Simulation summary

1. Sc2HfO5 (Cmc21, No. 36): r²SCAN (remark: without LO-TO splitting) highest-frequency Γ mode without LO–TO splitting 740 cm⁻¹
2. LiCa3ErO5 (C2, No. 5): r²SCAN (remark: without LO-TO splitting) highest-frequency Γ mode without LO–TO splitting 561 cm⁻¹